Calculated properties

According to DFT (LDA), Al replacing Si (10-fold site) in MoSi2 in No. 62 (substituted fraction x = 1/16) has a density of electronic states g(E) within roughly 0.4 eV on either side of the Fermi level of 0.158 states/eV per atom.
At the SCAN+rVV10 level, a neutral Al-on-Au antisite defect in Au2AgAl in No. 123 (32-atom host supercell) shows a density of electronic states g(E) within roughly 0.4 eV on either side of the Fermi level of 0.273 states/eV per atom.
At the DFT-PBEsol level, La4Au6CuAgAl8 in I-42m shows a density of electronic states g(E) within roughly 0.4 eV on either side of the Fermi level of 0.544 states/eV per atom, a maximum phonon frequency at Γ (simulation cell) of 309.3 cm⁻¹ and an energy of mixing ΔE_mix (reference states: La2Au3AgAl4 and La2Au3CuAl4, both in space group P-4m2) of -2.640 meV per atom.
According to M11-L, a neutral La vacancy in La4Ge3 in No. 220 (28-atom host supercell) (remark: doubtful) has a density of electronic states g(E) within roughly 0.4 eV on either side of the Fermi level of 0.753 states/eV per atom.
At the SCAN+rVV10 level, V substituting for Ta (site 2 of 2) in 6R-TaS2 in R3m (1 in 8) shows a density of electronic states g(E) within roughly 0.4 eV on either side of the Fermi level of 0.361 states/eV per atom, a spin polarisation in the vicinity of the Fermi level of -3.43 %, a total magnetization of the cell of 2.388 μB and a largest atomic spin magnetic moment of 1.636 μB.
At the vdW-DF level, D019 Ti3Sn shows a density of electronic states g(E) within roughly 0.4 eV on either side of the Fermi level of 1.255 states/eV per atom.
At the DFT-r2SCAN level, Sc3NiAu2 in No. 123 shows a density of electronic states g(E) within roughly 0.4 eV on either side of the Fermi level of 0.703 states/eV per atom.
According to BEEF-vdW, a neutral Sc vacancy (site 3 of 3) in Sc5ZrSb6 in No. 12 (48-atom host supercell) has a density of electronic states g(E) within roughly 0.4 eV on either side of the Fermi level of 0.280 states/eV per atom.
At the r²SCAN+SOC level, ZrTa4C5 in No. 139 shows a density of electronic states g(E) within roughly 0.4 eV on either side of the Fermi level of 0.286 states/eV per atom.
At the DFT-r2SCAN level, Pd replacing Ag (site 1 of 5) in Au3Ag12Cu in No. 123 (substituted fraction x = 1/24) shows a density of electronic states g(E) within roughly 0.4 eV on either side of the Fermi level of 0.294 states/eV per atom.
According to DFT-PBEsol, NiAuTe4 in P2/m has a density of electronic states g(E) within roughly 0.4 eV on either side of the Fermi level of 0.565 states/eV per atom.
According to DFT-PBEsol, Ta6Nb6PdPt3 in No. 146 has a density of electronic states g(E) within roughly 0.4 eV on either side of the Fermi level of 1.019 states/eV per atom and an energy of mixing ΔE_mix (reference states: Ta3Nb3Pt2 and Ta3Nb3Pd2, both in space group R32) of -0.082 meV per atom.
At the rMS-RPBEl level, Ti2CAs in No. 166 shows a density of electronic states g(E) within roughly 0.4 eV on either side of the Fermi level of 0.558 states/eV per atom.
At the DFT-HSE06 level, Sn substituting for Zr in 1T-ZrTe2 in P-3m1 (1 in 9) shows a density of electronic states g(E) within roughly 0.4 eV on either side of the Fermi level of 0.205 states/eV per atom.
According to DFT-r2SCAN, a neutral Ru vacancy in MgRuAs in P4/nmm (24-atom cell) has a density of electronic states g(E) within roughly 0.4 eV on either side of the Fermi level of 0.454 states/eV per atom.
At the r²SCAN+SOC level, Zr substituting for Y (next to 2 Au and 4 Se) in Y5AuSe4 in I4/m (1 in 20) shows a density of electronic states g(E) within roughly 0.4 eV on either side of the Fermi level of 0.396 states/eV per atom.
At the DFT-HSE06 level, Ba3Ir4Ge16 in Fmmm shows a density of electronic states g(E) within roughly 0.4 eV on either side of the Fermi level of 0.358 states/eV per atom.
At the DFT-PBEsol level, Ti substituting for Cu (site 1 of 2) in BaCu3O4 in Cmmm (1 in 12) shows a density of electronic states g(E) within roughly 0.4 eV on either side of the Fermi level of 0.313 states/eV per atom, a spin polarisation in the vicinity of the Fermi level of -7.09 % and a total magnetization of the cell of 4.319 μB.
According to DFT-r2SCAN, a neutral In-on-Co antisite in Co4InSe8 in F-43m (26-atom cell) has a density of electronic states g(E) within roughly 0.4 eV on either side of the Fermi level of 0.545 states/eV per atom.
According to DFT (LDA), ZrSnS2Te2 in P3m1 has a density of electronic states g(E) within roughly 0.4 eV on either side of the Fermi level of 0.382 states/eV per atom.
According to DFT-PBEsol, Na substituting for Zr (14-fold site) in Zr6RuBi2 in P31m (1 in 18) has a density of electronic states g(E) within roughly 0.4 eV on either side of the Fermi level of 0.842 states/eV per atom.
At the optB88-vdW level, rhombohedral Ir3Te8 shows a density of electronic states g(E) within roughly 0.4 eV on either side of the Fermi level of 0.323 states/eV per atom.
According to TM, Ta replacing Cr in 211 MAX phase Cr2AlC (substituted fraction x = 1/16) (remark: doubtful) has a density of electronic states g(E) within roughly 0.4 eV on either side of the Fermi level of 0.692 states/eV per atom, a spin polarisation in the vicinity of the Fermi level of 9.35 %, a total magnetization of the cell of 9.411 μB and a largest atomic spin magnetic moment of 0.998 μB.
At the WC level, Bi replacing Ti (site 2 of 5) in Ti5V3Al2N6 in No. 156 (5% Bi substitution) shows a density of electronic states g(E) within roughly 0.4 eV on either side of the Fermi level of 0.526 states/eV per atom.